scalar-relativistic r2SCAN gives an isolated pair of neutral Si and Re atoms (lowest electronic state found, relative to the separate atoms) (remark: not checked against measurements; lacks spin-orbit coupling, which matters here) an interatomic potential energy U(r) at r = 0.9 Å of 185.7 eV, an interatomic potential energy U(r) at r = 1 Å of 116.4 eV, an interatomic potential energy U(r) at r = 1.1 Å of 73.46 eV, an interatomic potential energy U(r) at r = 1.2 Å of 46.79 eV, an interatomic potential energy U(r) at r = 1.3 Å of 29.48 eV and an interatomic potential energy U(r) at r = 1.4 Å of 17.97 eV. scalar-relativistic ωB97M-V predicts that the isolated neutral N–Sr diatomic system (lowest electronic state found, relative to the separate atoms) (remark: not checked against measurements) has an interatomic potential energy U(r) at r = 1 Å of 42.32 eV, an interatomic potential energy U(r) at r = 1.1 Å of 24.97 eV, an interatomic potential energy U(r) at r = 1.2 Å of 14.70 eV, an interatomic potential energy U(r) at r = 1.3 Å of 8.571 eV, an interatomic potential energy U(r) at r = 1.4 Å of 4.807 eV and an interatomic potential energy U(r) at r = 1.5 Å of 2.400 eV. scalar-relativistic ωB97M-V gives an isolated pair of neutral Ge and Pt atoms (lowest electronic state found, relative to the separate atoms) (remark: not checked against measurements; lacks spin-orbit coupling, which matters here) an interatomic potential energy U(r) at r = 1 Å of 194.8 eV, an interatomic potential energy U(r) at r = 1.1 Å of 121.7 eV, an interatomic potential energy U(r) at r = 1.2 Å of 74.82 eV, an interatomic potential energy U(r) at r = 1.3 Å of 44.90 eV, an interatomic potential energy U(r) at r = 1.4 Å of 25.98 eV and an interatomic potential energy U(r) at r = 1.5 Å of 13.97 eV. scalar-relativistic PBE0 predicts that the isolated neutral Ni–Cs diatomic system (lowest electronic state found, relative to the separate atoms) (remark: not checked against measurements) has an interatomic potential energy U(r) at r = 0.7 Å of 709.2 eV, an interatomic potential energy U(r) at r = 0.8 Å of 425.1 eV, an interatomic potential energy U(r) at r = 0.9 Å of 254.6 eV, an interatomic potential energy U(r) at r = 1 Å of 154.0 eV, an interatomic potential energy U(r) at r = 1.1 Å of 94.70 eV and an interatomic potential energy U(r) at r = 1.2 Å of 59.05 eV. scalar-relativistic Hartree-Fock predicts that the isolated neutral Be–Ba diatomic system (lowest electronic state found, relative to the separate atoms) (remark: not checked against measurements) has an interatomic potential energy U(r) at r = 1.5 Å of 10.88 eV, an interatomic potential energy U(r) at r = 1.6 Å of 7.962 eV, an interatomic potential energy U(r) at r = 1.8 Å of 4.554 eV, an interatomic potential energy U(r) at r = 2 Å of 2.795 eV, an interatomic potential energy U(r) at r = 2.2 Å of 1.801 eV and an interatomic potential energy U(r) at r = 2.4 Å of 1.252 eV. scalar-relativistic r2SCAN gives the isolated neutral P–V diatomic system (lowest electronic state found, relative to the separate atoms) (remark: not checked against measurements; r2SCAN's free V atom has a configuration that isn't the lowest in CCSD(T)) an interatomic potential energy U(r) at r = 0.8 Å of 178.2 eV, an interatomic potential energy U(r) at r = 0.9 Å of 108.0 eV, an interatomic potential energy U(r) at r = 1 Å of 65.48 eV, an interatomic potential energy U(r) at r = 1.1 Å of 40.61 eV, an interatomic potential energy U(r) at r = 1.2 Å of 25.15 eV and an interatomic potential energy U(r) at r = 1.3 Å of 15.45 eV. scalar-relativistic LDA predicts that the isolated neutral Be–Cs diatomic system (lowest electronic state found, relative to the separate atoms) (remark: not checked against measurements) has an interatomic potential energy U(r) at r = 2.6 Å of 0.300 eV, an interatomic potential energy U(r) at r = 2.8 Å of 0.075 eV, an interatomic potential energy U(r) at r = 3 Å of -0.160 eV and an interatomic potential energy U(r) at r = 3.25 Å of -0.347 eV. scalar-relativistic LDA gives the isolated neutral Cl–Tl diatomic system (lowest electronic state found, relative to the separate atoms) (remark: not checked against measurements; lacks spin-orbit coupling, which matters here) an interatomic potential energy U(r) at r = 1 Å of 153.6 eV, an interatomic potential energy U(r) at r = 1.1 Å of 99.52 eV, an interatomic potential energy U(r) at r = 1.2 Å of 64.99 eV, an interatomic potential energy U(r) at r = 1.3 Å of 42.12 eV, an interatomic potential energy U(r) at r = 1.4 Å of 26.65 eV and an interatomic potential energy U(r) at r = 1.5 Å of 16.09 eV. scalar-relativistic LDA predicts that the isolated neutral Ba–Bi diatomic system (lowest electronic state found, relative to the separate atoms) (remark: not checked against measurements) has an interatomic potential energy U(r) at r = 0.4 Å of 9610.3 eV, an interatomic potential energy U(r) at r = 0.45 Å of 6776.2 eV, an interatomic potential energy U(r) at r = 0.5 Å of 4931.5 eV, an interatomic potential energy U(r) at r = 0.6 Å of 2727.3 eV, an interatomic potential energy U(r) at r = 0.7 Å of 1588.4 eV and an interatomic potential energy U(r) at r = 0.8 Å of 977.5 eV. scalar-relativistic CCSD(T) gives the isolated neutral Rb–Sn diatomic system (lowest electronic state found, relative to the separate atoms) (remark: not checked against measurements) an interatomic potential energy U(r) at r = 2.6 Å of 0.050 eV and an interatomic potential energy U(r) at r = 2.8 Å of -0.712 eV. scalar-relativistic Hartree-Fock gives an isolated pair of neutral Ru and W atoms (lowest electronic state found, relative to the separate atoms) (remark: not checked against measurements) an interatomic potential energy U(r) at r = 0.35 Å of 10822.8 eV, an interatomic potential energy U(r) at r = 0.4 Å of 7403.1 eV, an interatomic potential energy U(r) at r = 0.45 Å of 5147.7 eV, an interatomic potential energy U(r) at r = 0.5 Å of 3619.9 eV, an interatomic potential energy U(r) at r = 0.6 Å of 1929.4 eV and an interatomic potential energy U(r) at r = 0.7 Å of 1100.4 eV. scalar-relativistic r2SCAN predicts that the isolated neutral Br–Ir diatomic system (lowest electronic state found, relative to the separate atoms) (remark: not checked against measurements; lacks spin-orbit coupling, which matters here) has an interatomic potential energy U(r) at r = 1.1 Å of 133.5 eV, an interatomic potential energy U(r) at r = 1.2 Å of 82.51 eV, an interatomic potential energy U(r) at r = 1.3 Å of 50.64 eV, an interatomic potential energy U(r) at r = 1.4 Å of 30.44 eV, an interatomic potential energy U(r) at r = 1.5 Å of 17.52 eV and an interatomic potential energy U(r) at r = 1.6 Å of 9.246 eV. scalar-relativistic PBE0 gives an isolated pair of neutral Mn and Pb atoms (lowest electronic state found, relative to the separate atoms) (remark: not checked against measurements) an interatomic potential energy U(r) at r = 0.35 Å of 7422.9 eV, an interatomic potential energy U(r) at r = 0.4 Å of 5064.4 eV, an interatomic potential energy U(r) at r = 0.45 Å of 3581.4 eV, an interatomic potential energy U(r) at r = 0.5 Å of 2599.5 eV, an interatomic potential energy U(r) at r = 0.6 Å of 1411.0 eV and an interatomic potential energy U(r) at r = 0.7 Å of 792.8 eV. scalar-relativistic LDA predicts that the isolated neutral Li–Pb diatomic system (lowest electronic state found, relative to the separate atoms) (remark: not checked against measurements) has an interatomic potential energy U(r) at r = 0.125 Å of 10059.8 eV, an interatomic potential energy U(r) at r = 0.15 Å of 7136.0 eV, an interatomic potential energy U(r) at r = 0.2 Å of 3972.3 eV, an interatomic potential energy U(r) at r = 0.25 Å of 2463.2 eV, an interatomic potential energy U(r) at r = 0.3 Å of 1634.3 eV and an interatomic potential energy U(r) at r = 0.35 Å of 1124.5 eV. scalar-relativistic ωB97M-V predicts that an isolated pair of neutral He and V atoms (lowest electronic state found, relative to the separate atoms) (remark: not checked against measurements) has an interatomic potential energy U(r) at r = 0.05 Å of 9301.4 eV, an interatomic potential energy U(r) at r = 0.07 Å of 5908.5 eV, an interatomic potential energy U(r) at r = 0.1 Å of 3508.7 eV, an interatomic potential energy U(r) at r = 0.125 Å of 2480.7 eV, an interatomic potential energy U(r) at r = 0.15 Å of 1847.6 eV and an interatomic potential energy U(r) at r = 0.2 Å of 1125.4 eV. scalar-relativistic Hartree-Fock gives an isolated pair of neutral O and F atoms (lowest electronic state found, relative to the separate atoms) (remark: not checked against measurements; the basis may hold a barely bound electron too tightly) an interatomic potential energy U(r) at r = 0.7 Å of 49.90 eV. scalar-relativistic ωB97M-V gives an isolated system of two neutral bismuth atoms (lowest electronic state found, relative to the separate atoms) (remark: not checked against measurements; lacks spin-orbit coupling, which matters here) an interatomic potential energy U(r) at r = 1.2 Å of 194.1 eV, an interatomic potential energy U(r) at r = 1.3 Å of 126.8 eV, an interatomic potential energy U(r) at r = 1.4 Å of 83.54 eV, an interatomic potential energy U(r) at r = 1.5 Å of 55.17 eV, an interatomic potential energy U(r) at r = 1.6 Å of 36.28 eV and an interatomic potential energy U(r) at r = 1.8 Å of 14.79 eV. scalar-relativistic MP2 gives the isolated neutral Tc–Lu diatomic system (lowest electronic state found, relative to the separate atoms) (remark: not checked against measurements; less sure, as one determinant describes the pair poorly; far from CCSD(T), as second order isn't enough) an interatomic potential energy U(r) at r = 1.8 Å of -1.332 eV. scalar-relativistic r2SCAN gives the isolated neutral Ga–Cd diatomic system (lowest electronic state found, relative to the separate atoms) (remark: not checked against measurements) an interatomic potential energy U(r) at r = 0.3 Å of 9216.3 eV, an interatomic potential energy U(r) at r = 0.35 Å of 6166.8 eV, an interatomic potential energy U(r) at r = 0.4 Å of 4317.4 eV, an interatomic potential energy U(r) at r = 0.45 Å of 3105.2 eV, an interatomic potential energy U(r) at r = 0.5 Å of 2210.8 eV and an interatomic potential energy U(r) at r = 0.6 Å of 1181.8 eV. scalar-relativistic MP2 gives an isolated pair of neutral C and Nb atoms (lowest electronic state found, relative to the separate atoms) (remark: not checked against measurements) an interatomic potential energy U(r) at r = 1.5 Å of -5.004 eV. scalar-relativistic LDA gives the isolated neutral Se–Zr diatomic system (lowest electronic state found, relative to the separate atoms) (remark: not checked against measurements) an interatomic potential energy U(r) at r = 1.3 Å of 45.14 eV, an interatomic potential energy U(r) at r = 1.4 Å of 28.53 eV, an interatomic potential energy U(r) at r = 1.5 Å of 16.52 eV, an interatomic potential energy U(r) at r = 1.6 Å of 8.126 eV, an interatomic potential energy U(r) at r = 1.8 Å of -1.259 eV and an interatomic potential energy U(r) at r = 2 Å of -5.137 eV. scalar-relativistic ωB97M-V predicts that the isolated neutral Rh–Pt diatomic system (lowest electronic state found, relative to the separate atoms) (remark: not checked against measurements) has an interatomic potential energy U(r) at r = 0.4 Å of 7893.6 eV, an interatomic potential energy U(r) at r = 0.45 Å of 5474.5 eV, an interatomic potential energy U(r) at r = 0.5 Å of 3894.3 eV, an interatomic potential energy U(r) at r = 0.6 Å of 2124.8 eV, an interatomic potential energy U(r) at r = 0.7 Å of 1220.7 eV and an interatomic potential energy U(r) at r = 0.8 Å of 710.2 eV. scalar-relativistic LDA predicts that the isolated neutral He–Ru diatomic system (lowest electronic state found, relative to the separate atoms) (remark: not checked against measurements) has an interatomic potential energy U(r) at r = 2.2 Å of 0.110 eV, an interatomic potential energy U(r) at r = 2.4 Å of 0.052 eV, an interatomic potential energy U(r) at r = 2.6 Å of 0.020 eV, an interatomic potential energy U(r) at r = 2.8 Å of 0.001 eV and an interatomic potential energy U(r) at r = 3 Å of -0.008 eV. scalar-relativistic Hartree-Fock predicts that the isolated neutral In–Te diatomic system (lowest electronic state found, relative to the separate atoms) (remark: not checked against measurements) has an interatomic potential energy U(r) at r = 0.35 Å of 9397.2 eV, an interatomic potential energy U(r) at r = 0.4 Å of 6556.3 eV, an interatomic potential energy U(r) at r = 0.45 Å of 4772.2 eV, an interatomic potential energy U(r) at r = 0.5 Å of 3554.1 eV, an interatomic potential energy U(r) at r = 0.6 Å of 2023.4 eV and an interatomic potential energy U(r) at r = 0.7 Å of 1183.5 eV.